Computed values

InGaZnO4 in the amorphous phase, Zn atom (bonded to 4 O at 1.92 to 2.07 Å), defect-free quenched configuration #5 by r2SCAN (remark: such values missed their lab check; a learned potential made the glass) => ⁶⁷Zn quadrupolar coupling constant C_Q -16.1 MHz, asymmetry parameter η of the electric field gradient tensor 0.63